DFT results

With r²SCAN+rVV10, we obtain for the band of the Mo-Cl stretch of Cl bonded to Mo (mixed with the Al-Cl stretch of Cl bonded to Al and Mo; one mode per cell) at the reacting site after the step MoO2Cl2 → MoO2Cl* + Cl* on uncovered (111) face of aluminum (supercell cross-section 1.1 nm²) (remark: the product may have lower forms) a ⟨d⟩ of the stretching bonds of 2.298 Å, a Cartesian force constant of the bonded pair projected onto the bond axis of 12.2 eV/Å² and a band composition (share of the assigned motion) of 67 %. Calculations on the etch reaction ScF3(s) + CH3CN(g) → ScF3(CH3CN)(g) of bulk crystalline ScF3 (space group Pm-3m) with rev-vdW-DF2//r²SCAN+rVV10 (remark: only r2SCAN+rVV10 has a lab check's verdict) yield an overall reaction energy per atom removed of 2.04 eV. With r²SCAN+rVV10, we obtain for the ligand transfer O* + COF2 → O-COF* + F*, which hands F to a top Ga atom (originally bonded to 3 O) on clean (010) facet of β-Ga2O3 (1.37 nm^2 surface supercell) (remark: not checked against measurements; no saddle was found; the barrier from the intact adsorbed state is unknown; the surface is metastable, as it has a lower form) an activation barrier relative to the initial state of 0.00 eV. With HSE06 on r²SCAN+rVV10 geometries, we obtain for Hf0.5Zr0.5O2:Ca (Pca2₁, 6.25% cation-site substitution, 3.12% of O sites vacant for charge balance) ((001) epitaxial film, biaxial strain of +2%, alloy modelled by one Hf15Zr15Ca2O62 SQS, spatially uniform switching where the spacer layers turn polar and the polar layers turn into spacers) a calculated bandgap energy (at the transition state) of 5.1 eV. With PBEsol on rescaled r²SCAN geometries, we obtain for a free-standing (111) nanofilm (thickness 0.71 nm) of Au (space group #225) (slab of 3 atomic layers, ordered F adlayer (6.8 atoms/nm²) on the top surface, 300 K, transport along [10-1]) (remark: not checked against measurements) a G_ball/W (ΔEF = -0.2 eV) of 5.28 G₀/nm, a G_ball/W (ΔEF = -0.1 eV) of 5.50 G₀/nm, a G_ball/W (ΔEF = +0.1 eV) of 5.71 G₀/nm and a G_ball/W (ΔEF = +0.2 eV) of 5.80 G₀/nm. With transition-state theory on HSE06-D3(BJ)//r²SCAN+rVV10, we obtain for the ligand transfer F* + In(CH3)3 → CH3* + InF(CH3)2, which hands CH3 to a top Zr atom (originally bonded to 5 F and 3 O) on fluorine-terminated m-ZrO2(-111) with a F surface density of 18.0 nm⁻² (1.33 nm^2 surface supercell) (remark: r2SCAN+rVV10 missed its lab check on barriers; a lower path may exist; the products lie above the transition state; the starting site has a lower form; the surface is metastable, as it has a lower form) a log10 r (r in s⁻¹ per free site) from the gas phase at 1 Torr, 150 °C of 0.7, a log10 r (r in s⁻¹ per free site) from the gas phase at 1 Torr, 250 °C of 0.4, a log10 r (r in s⁻¹ per free site) from the gas phase at 1 Torr, 350 °C of 0.3, a log10 of the unimolecular rate constant in s⁻¹ at 150 °C, adsorbed state to transition state of 5.2, a log10 of the unimolecular rate constant in s⁻¹ at 250 °C, adsorbed state to transition state of 6.4 and a log10 of the unimolecular rate constant in s⁻¹ at 350 °C, adsorbed state to transition state of 7.1. Calculations on the point defect F_S in galena (PbS) (space group #225) (chemical potentials referenced to the elemental phases) with r²SCAN+rVV10 with HSE06 band edges (remark: not checked against measurements) yield a defect formation energy E^f for a mid-gap Fermi level of -2.05 eV and a ground-state defect charge for EF − EV = Eg/2 of 1 e. Calculations on the gas-phase dissociation SeH(NEt2) → Se(NEt2) + H with B2GP-PLYP-D3(BJ)//ωB97X-D3(BJ) (remark: not checked against measurements) yield a bond cleavage energy at 0 K of 2.58 eV. With transition-state theory on HSE06-D3(BJ)//r²SCAN+rVV10, we obtain for the ligand transfer F* + Htfac → tfac* + HF (tfac = trifluoroacetylacetonate), which hands tfac to a top Hf atom (originally bonded to 5 F and 3 O) on fluorine-terminated m-HfO2(-111) with a F surface density of 18.3 nm⁻² (1.31 nm^2 surface supercell) (remark: r2SCAN+rVV10 missed its lab check on barriers; the barrier may be largely the molecule's release from another site; the starting site has a lower form; the surface is metastable, as it has a lower form) a log10 r (r in s⁻¹ per free site) from the gas phase at 1 Torr, 150 °C of -7.9, a log10 r (r in s⁻¹ per free site) from the gas phase at 1 Torr, 250 °C of -6.4, a log10 r (r in s⁻¹ per free site) from the gas phase at 1 Torr, 350 °C of -5.4, a log10 of the unimolecular rate constant in s⁻¹ at 150 °C, adsorbed state to transition state of -5.8, a log10 of the unimolecular rate constant in s⁻¹ at 250 °C, adsorbed state to transition state of -2.2 and a log10 of the unimolecular rate constant in s⁻¹ at 350 °C, adsorbed state to transition state of 0.2. With one-shot HSE06 on r²SCAN+rVV10 orbitals and geometries, we obtain for a free-standing (001) film of 6 cation layers cut from monoclinic (P21/c) Hf0.5Zr0.5O2 (Hf and Zr in alternate planes, with 4 H2O taken up on each face per 27 Å² cell) (remark: not checked against measurements; some molecules are loosely bound and turn easily; sensitive to the arrangement of H; the k-mesh can miss a band edge) an IE (lower-E_vac face) of 7.49 eV and a depth of the conduction band minimum below the lower of the two surface vacuum levels of 1.91 eV. Calculations on Mo on Ge's site in rutile GeO2 (space group P42/mnm) (charge 0, spin 1, about D2h symmetry, nucleus: O with 2 Ge at 1.86 to 1.88 Å and 1 Mo at 1.99 Å, 1.99 Å from the atom with the most spin, mean of 4 alike) with r²SCAN on HSE06 geometries yield an eQV_zz/h at the ¹⁷O nucleus of 5.55 MHz and an integrated spin magnetization in the atom's Voronoi volume of 0.067 electrons. With HISS, we obtain for a Ge vacancy with added 2 H near the interface of pseudomorphic Si0.5Ge0.5 on Si(001) (located in Si0.5Ge0.5, interface 1 at a distance of 3.5 Å) (remark: one site in one model; not checked against measurements) an energy of reaction for passivation, with the atomic chemical potential fixed by H2 molecules and EF at the centre of the Si0.5Ge0.5 band gap (negative if energy is released) of -1.76 eV.